DFT results

Crystal  Symmetry  Case  Functional  Remark  Result
ZrSiO4  I41/amd  Cl migration by the vacancy mechanism, zircon-type, on O's site, paired with a vacancy of O, charge +3  r²SCAN  -  migration barrier (in all three dimensions) 3.37 eV; top of the highest hop in which the guest moves 3.21 eV
rock-salt CaSe  Fm-3m  Ca migration by the interstitial mechanism, charge: 2, path: the easiest  r²SCAN+rVV10 on a learned potential's paths  -  migration barrier 0.93 eV
gallium(III) arsenide (GaAs)  -  Mgᵢ migration, zinc-blende, +2 charge state  RPA+ on r²SCAN's orbitals  -  migration barrier (in all three dimensions) 0.86 eV
Si3N4  -  Ta migration by the interstitial mechanism, β-phase, charge +2, unpaired electrons: 3  RPA+ on r²SCAN's orbitals  this method missed its lab check  migration barrier (along [0 0 1]) 1.81 eV
boron monoarsenide (BAs)  -  Alᵢ migration, zinc-blende, +3 charge state  RPA+ on HSE06's orbitals  this method missed its lab check  migration barrier (in all three dimensions) 2.07 eV
lanthanum aluminum oxide (LaAlO₃)  -  Fᵢ migration, rhombohedral, +1 charge state  RPA+ on HSE06's orbitals  r2SCAN's barrier changed by +0.34 eV from the smaller supercell to the larger, so it may not be converged in the cell's size; At the highest saddle the closed shell isn't the lowest electronic state; r2SCAN's value in the smaller cell, where this and the later corrections are taken, differs from the larger cell's by 0.42 eV; In earlier runs, with structures that HSE06 relaxed itself, its barrier was 2.61 eV, so r2SCAN's may not suit this or the later methods; The program warned of gap_may_close; this method missed its lab check  migration barrier (within the (0 0 1) plane) 2.72 eV
Ba2 O3 Zn1  No. 15  migration of the zinc vacancy, ion charge: 2, path: the easiest  r²SCAN on a learned potential's paths  -  migration barrier 3.38 eV
zirconium oxide (ZrO₂)  No. 14  Heᵢ migration, monoclinic, neutral  HSE  -  migration barrier (within the (1 0 0) plane) 1.54 eV